| Formula | System | Functional | Remark | Result |
|---|---|---|---|---|
| Cu2O(100) with 5.6 bridging OH per nm² (a model of copper's native oxide), carrying the product of Mo(CO)6 → Mo(CO)5* + CO | reaction Mo(CO)5* + H2 → Mo(CO)5(H2) (which leaves the surface), 1.43 nm² cell, gas at 10 Pa | transition-state theory on r²SCAN+rVV10 | not checked against measurements; a structure isn't fully relaxed; an upper limit; the final products' energy is unknown | log10 of net reaction events per site per second at 150 °C, disregarding competing reactions -5.1; log10 of net reaction events per site per second at 250 °C, disregarding competing reactions -3.4; log10 of net reaction events per site per second at 350 °C, disregarding competing reactions -2.2; log10 of net reaction events per site per second at 450 °C, disregarding competing reactions -1.4 |
| dried amorphous SiO<sub>2</sub> surface exposing strained Si sites (free OH density 1.4 nm⁻²) | reaction [C6H5N]H* + MoCl5 → [C6H5N]MoCl4* + HCl at a full inhibitor layer of aniline (bound by aniline → C6H6N* + H*; 1.4 per nm²), 1.45 nm² surface unit cell, gas-phase pressure of 10 Pa | transition-state theory on HSE06-D3(BJ)//r²SCAN+rVV10 | not checked against measurements; its electronic state is in doubt; one patch of a glass that a learned potential made; the slab has a lower form; with estimated vibrations | log10 of net reaction events per site per second at 250 °C, disregarding competing reactions -7.2; log10 of net reaction events per site per second at 400 °C, disregarding competing reactions -5.7; log10 of net reaction events per site per second at 550 °C, disregarding competing reactions -4.7 |
| pristine Ru(0001) | reaction Ru(tmm)(CO)3 → C7H5O3Ru* + H* (by C-H scission; Ru(tmm)(CO)3 = tricarbonyl(trimethylenemethane)ruthenium) at a full inhibitor layer of iodoethane (bound by EtI → C2H4* + I* + ½ H2; 2.5 per nm²), 1.57 nm² surface unit cell, gas-phase pressure of 10 Pa | transition-state theory on optB88-vdW//r²SCAN+rVV10 | not checked against measurements; an unconfirmed saddle; assumes that the H is carried off; with estimated vibrations | log10 of net reaction events per site per second at 150 °C, disregarding competing reactions -9.5; log10 of net reaction events per site per second at 250 °C, disregarding competing reactions -7.9; log10 of net reaction events per site per second at 350 °C, disregarding competing reactions -6.8 |
| pristine W(110) | reaction Ru(dmbd)(CO)3 → Ru(dmbd)(CO)2* + CO* (Ru(dmbd)(CO)3 = tricarbonyl(2,3-dimethylbutadiene)ruthenium), 1.13 nm² surface unit cell, gas-phase pressure of 10 Pa | transition-state theory on rev-vdW-DF2//r²SCAN+rVV10 | this method missed its lab check on sticking probabilities; the product can fall back, so it assumes a further step that takes 1 s | log10 of net reaction events per site per second at 150 °C, disregarding competing reactions -1.2; log10 of net reaction events per site per second at 250 °C, disregarding competing reactions -0.8; log10 of net reaction events per site per second at 350 °C, disregarding competing reactions -0.4; log10 of net reaction events per site per second at 450 °C, disregarding competing reactions -0.2 |
| amorphous WO3 with 4.1 OH per nm² (a model of tungsten's native oxide) | reaction Ru(tmm)(CO)3 → Ru(tmm)(CO)2* + CO (Ru(tmm)(CO)3 = tricarbonyl(trimethylenemethane)ruthenium) at a full inhibitor layer of trimethoxy(propyl)silane (bound by Si(nPr)(OMe)3 + H* → SiC5H13O2* + CH4O; 2.0 per nm²), 1.46 nm² cell, gas at 10 Pa | transition-state theory on HSE06-D3(BJ)//r²SCAN+rVV10 | not checked against measurements; an unconfirmed saddle; one patch of a glass that a learned potential made; with estimated vibrations | log10 of net reaction events per site per second at 150 °C, disregarding competing reactions -20.4; log10 of net reaction events per site per second at 250 °C, disregarding competing reactions -16.7; log10 of net reaction events per site per second at 350 °C, disregarding competing reactions -14.1 |
| dimerized Si(100)-(2×1) surface saturated with one H atom per dimer atom | reaction Si-H* + Hf(NMe2)4 → Si-Hf(NMe2)3* + HNMe2 (Hf(NMe2)4 = tetrakis(dimethylamido)hafnium) at a full inhibitor layer of butylphosphonic acid (bound by BuPO3H2 + H* → PC4H10O3* + H2; 5.1 per nm²), less one molecule per cell,, 1.18 nm² surface unit cell, gas-phase pressure of 10 Pa | transition-state theory on HSE06-D3(BJ)//r²SCAN+rVV10 | not checked against measurements; a structure isn't fully relaxed; a surface atom is drawn up, over an unknown barrier; from a constrained structure, not a true saddle; its electronic state is in doubt; other bonds change too; the final products' energy is unknown; with estimated vibrations | log10 of net reaction events per site per second at 150 °C, disregarding competing reactions -88.6; log10 of net reaction events per site per second at 250 °C, disregarding competing reactions -72.8; log10 of net reaction events per site per second at 350 °C, disregarding competing reactions -62.1 |
| amorphous Al2O3 with 7.2 OH per nm² | reaction Mo(CO)6 → Mo(CO)5* + CO at a full inhibitor layer of aniline (bound by aniline + OH* → C6H6N* + H2O; 4.5 per nm²), 1.11 nm² cell, gas at 10 Pa | transition-state theory on ωB97M-V//r²SCAN+rVV10 | not checked against measurements; from a constrained structure, not a true saddle; one patch of a glass that a learned potential made; the final products' energy is unknown; the slab has a lower form; with estimated vibrations | log10 of net reaction events per site per second at 150 °C, disregarding competing reactions -87.8; log10 of net reaction events per site per second at 250 °C, disregarding competing reactions -71.1; log10 of net reaction events per site per second at 350 °C, disregarding competing reactions -59.7 |
| Cl-covered Si<sub>0.5</sub>Ge<sub>0.5</sub>(100)-(2×1) in which both atoms of every dimer carry one Cl each | reaction Cl* + GeH4 → H* + GeH3Cl, 1.22 nm² surface unit cell, gas-phase pressure of 10 Pa | transition-state theory on r²SCAN+rVV10 | this method missed its lab check on sticking probabilities; one random arrangement of the alloy | log10 of net reaction events per site per second at 150 °C, disregarding competing reactions -13.7; log10 of net reaction events per site per second at 250 °C, disregarding competing reactions -10.7; log10 of net reaction events per site per second at 350 °C, disregarding competing reactions -8.7; log10 of net reaction events per site per second at 450 °C, disregarding competing reactions -7.2 |
| a-Si<sub>3</sub>N<sub>4</sub> with 4.3 NH<sub>2</sub>/nm² and 4.3 NH/nm² | reaction N-H* + MoO2Cl2 → N-MoO2Cl* + HCl at a full inhibitor layer of HCOOH (bound by HCOOH + NH2* → CHO2* + NH3; 4.3 per nm²), 1.16 nm² surface unit cell, gas-phase pressure of 10 Pa | transition-state theory on optB88-vdW//r²SCAN+rVV10 | not checked against measurements; an unconfirmed saddle; its edge-sharing tetrahedra may be unusually reactive; one patch of a glass that a learned potential made; the separated products may be too high; the slab has a lower form; with estimated vibrations | log10 of net reaction events per site per second at 250 °C, disregarding competing reactions -3.0; log10 of net reaction events per site per second at 400 °C, disregarding competing reactions -2.4; log10 of net reaction events per site per second at 550 °C, disregarding competing reactions -2.0 |
| clean (100) surface of TiN | reaction [C2H3O2]* + Mo(C6H6)2 → [C2H3O2]Mo(C6H6)* + C6H6 at a full inhibitor layer of acetic acid (bound by AcOH → C2H3O2* + ½ H2; 5.6 per nm²), less one molecule per cell,, 1.78 nm² surface unit cell, gas-phase pressure of 10 Pa | transition-state theory on rev-vdW-DF2//r²SCAN+rVV10 | not checked against measurements; a structure isn't fully relaxed; from a constrained structure, not a true saddle; its electronic state is in doubt; with estimated vibrations | log10 of net reaction events per site per second at 150 °C, disregarding competing reactions -32.7; log10 of net reaction events per site per second at 250 °C, disregarding competing reactions -26.4; log10 of net reaction events per site per second at 350 °C, disregarding competing reactions -22.1 |
| amorphous MoO3 with 4.1 OH per nm² (a model of molybdenum's native oxide) | reaction O-[C6H11]* + MoCl5 → O-MoCl4* + [C6H11]Cl at a full inhibitor layer of 3-hexyne (bound by hexyne + H* → C6H11*; 2.7 per nm²), less one molecule per cell,, 1.46 nm² cell, gas at 10 Pa | transition-state theory on HSE06-D3(BJ)//r²SCAN+rVV10 | not checked against measurements; a structure isn't fully relaxed; from a constrained structure, not a true saddle; one patch of a glass that a learned potential made; with estimated vibrations | log10 of net reaction events per site per second at 250 °C, disregarding competing reactions -13.4; log10 of net reaction events per site per second at 400 °C, disregarding competing reactions -10.9; log10 of net reaction events per site per second at 550 °C, disregarding competing reactions -9.2 |
| hydroxylated monoclinic ZrO<sub>2</sub>(-111) with 4.5 bridging OH nm⁻² | reaction O-H* + Ru(EtCp)(NC4H4) → O-Ru(NC4H4)* + EtCpH (Ru(EtCp)(NC4H4) = (ethylcyclopentadienyl)(pyrrolyl)ruthenium), 1.33 nm² surface unit cell, gas-phase pressure of 10 Pa | transition-state theory on optB88-vdW//r²SCAN+rVV10 | r2SCAN+rVV10 missed its lab check on sticking probabilities; a higher saddle may lie on the way; an upper limit; with estimated vibrations | log10 of net reaction events per site per second at 150 °C, disregarding competing reactions -12.9; log10 of net reaction events per site per second at 250 °C, disregarding competing reactions -7.2; log10 of net reaction events per site per second at 350 °C, disregarding competing reactions -5.0; log10 of net reaction events per site per second at 450 °C, disregarding competing reactions -4.0 |